SiH₃Cl* → SiH₃* + Cl* over RuSi(110) in the CsCl structure type, Ru/Si-terminated, carrying 6.2 CO/nm², A = 0.97 nm² by optB88-vdW//rev-vdW-DF2 (remark: the same calculation in rev-vdW-DF2 missed its lab check on clean surfaces' barriers; the surface itself rearranges) -> Ea of the reverse step, with the products adsorbed apart as the reference 0.91 eV
fragmentation of surface-bound CoH(PF₃)₄ into surface-bound CoH(PF₃)₃ and PF₃ on CoSi(100) with Co/Si termination and a pre-existing Si adlayer of 15.4 atoms nm⁻², A = 1.56 nm² by RPBE//rev-vdW-DF2 (remark: the layer is metastable; a lower path, on which other bonds change too, may exist) -> Ea of the reverse step, with the products adsorbed apart as the reference 1.65 eV, saddle-point energy with respect to the gaseous reactant 1.93 eV
splitting of surface-bound NH₃ into surface-bound NH₂ and H on the molybdenum (321) surface already carrying 2.4 cyclopentadienyl ligands per square nanometer, A = 1.67 nm² by rev-vdW-DF2 (remark: this method missed its lab check on clean surfaces' barriers; the layer rearranges into a lower form than its reference; the layer has a lower arrangement that the search missed) -> Ea of the reverse step, with the products adsorbed apart as the reference 2.08 eV